Task: estimate the HSE result for ScPd2Zn (P4/mmm).
Answer: E_form -0.86 eV atom⁻¹

Q: What does AM05 give for CoCu (Amm2)?
A: The magnetic moment per atom is 0.78 μB per atom.

Q: What does DFT-LDA give for Ag4NiAu (P4/mmm) (keeping the Rh4NiAu lattice)?
A: The DOS near EF (about ±0.2 eV) is 0.370 states/eV per atom.

Task: estimate the PET-OMat-S (machine-learned potential) result for Ir3Sn2Pb (R32).
Answer: volume per atom 20.5 A^3/atom

Task: estimate the r²SCAN result for Mg4ZnCdS6 (C2/m).
Answer: static dielectric constant 26.2

Task: estimate the DFT-LDA result for Cr2SiMoC4 (P3m1).
Answer: magnetic moment per atom 0.47 μB per atom

Task: estimate the GGA-PBEsol result for BaPtAlSn2 (Imm2).
Answer: θD^el 218.1 K

Task: estimate the evGW@r²SCAN result for lead zirconium oxide (R-3c).
Answer: calculated minimum vertical band gap 3.609 eV

Q: What does HSE06+D3 give for PtO2 (P-3m1) (on the lattice of NiO2)?
A: The calculated minimum vertical band gap is 3.397 eV.

Q: What does AM05 give for Ag2TeS (Cmc21)?
A: The E_form is 0.06 eV atom⁻¹.

Task: estimate the MS0 result for AgCu2Sn2 (P-6m2).
Answer: DOS near EF (about ±0.2 eV) 0.357 states/eV per atom

Task: estimate the PET-OMAD-S (machine-learned potential) result for Al4NP3 (Amm2) ((001) biaxial strain, ε = -0.75%).
Answer: volume per atom 17.4 A^3/atom